## InGa3PBi3 (space group P3m1)
DFT (PBEsol) results
ΔE_f: 0.08 eV/atom

## GeSbO2I (space group I4mm)
revTPSS results
ΔE_f: -1.03 eV/atom

## AlCuNi (space group Imma)
DFT (r2SCAN) results
ΔE_f: -0.09 eV/atom

## Nb2TaC3 (space group P-6m2)
SevenNet-l3i5 (machine-learned potential) results
ΔE_f: -0.15 eV/atom

## Cu2In4Ni (space group I4/mmm)
hybrid DFT (HSE06) results
ΔE_f: -0.04 eV/atom

## Al6RhRu5 (space group P4/mmm)
DFT (LDA) results
remark: doubtful: it includes the strain energy of another functional's geometry
ΔE_f: -0.70 eV/atom

## RuNb2N (space group P-6m2)
MS-PBEl results
ΔE_f: -0.38 eV/atom

## TiSc4Mg3 (space group P4/mmm)
hybrid DFT (HSE06) results
remark: doubtful: it includes the strain energy of another functional's geometry
ΔE_f: -0.01 eV/atom

## CuPd2Mg3 (space group P4/mmm)
DFT (r2SCAN) results
ΔE_f: -0.50 eV/atom

## ZnPt2ScSr (space group I-4m2)
BEEF-vdW results
ΔE_f: -0.89 eV/atom

## Ga2RbKF6 (space group P1)
PBEsol+D3(BJ) results
remark: doubtful: it includes the strain energy of another functional's geometry
ΔE_f: -2.55 eV/atom

## AlCuSTe (space group I2_12_12_1)
DFT (PBEsol) results
ΔE_f: -0.50 eV/atom

## LaPdAs (space group P63/mmc)
DFT (r2SCAN) results
ΔE_f: -1.41 eV/atom

## BaPdInSi2 (space group I4mm)
hybrid DFT (HSE06) results
ΔE_f: -0.48 eV/atom

## Sr2ZnCuAs2 (space group P-6m2)
PET-MAD-S 1.6 (machine-learned potential) results
ΔE_f: -0.88 eV/atom

## Ag2TaNb5O16 (space group P1)
SevenNet-0 (machine-learned potential) results
ΔE_f: -2.31 eV/atom

## Pd4ZrHf (space group F-43m)
DFT (r2SCAN) results
ΔE_f: -0.49 eV/atom

## Zn3Ca2STe4 (space group R3m)
r²SCAN+SOC results
remark: doubtful: it includes the strain energy of another functional's geometry
ΔE_f: -1.04 eV/atom

## In2GaAl2As5 (space group I-4m2)
DFT (PBEsol) results
ΔE_f: -0.30 eV/atom

## SeAsPO6F2 (space group P3)
r²SCAN+D3(BJ) results
ΔE_f: -1.54 eV/atom

## Au3Si (space group I4/mcm)
DFT (PBEsol) results
ΔE_f: 0.08 eV/atom

## Rb3KF8 (space group Immm)
r²SCAN+D3(BJ)-ATM results
ΔE_f: -1.85 eV/atom

## NiZr2Sb (space group Amm2)
hybrid DFT (HSE06) results
ΔE_f: -0.64 eV/atom

## SnMg3Se4 (space group Cmmm)
TM results
ΔE_f: -1.04 eV/atom